Simulation summary

At the HSE06 hybrid DFT level, $\mathrm{Al_{Ga}}$ (10-fold site) in Sr$_{2}$Ga$_{3}$ [Fdd2] (1 in 18) shows a density of states within about 0.4 eV of the Fermi energy of 0.416 states/eV per atom.

At the r2SCAN meta-GGA level, a (001)-oriented Sr$_{2}$Pd$_{2}$In$_{3}$ surface [C2/m] (13.9 Å film) shows a mean nearest-neighbour distance of 2.862 angstrom, a z$_{max}$ − z$_{min}$ of the slab's atomic positions of 12.72 angstrom and a shortest interatomic distance of 2.738 angstrom.

At the r2SCAN meta-GGA level, a neutral Si vacancy (8-fold site) in Nb5Si4 [P63/mcm] (36-atom cell) shows a mean radial displacement of the defect's first coordination shell (positive outward) of -0.070 angstrom and a maximum change in position of a host atom of 0.088 angstrom.

According to GGA-PBEsol, MnFe$_{2}$Co [Pmm2] has a V/N of 10.8 Å³/atom.